HfZr₂Pt₄Ge₂Si₂ (Immm) | DFT (PBEsol) | softest optical mode frequency at q = 0 (negative if unstable): 42.09 cm^-1
TiNbInC (P3̄m1), cell parameters taken from HfNbInC | DFT (PBEsol) | bulk modulus B_0: 104 GPa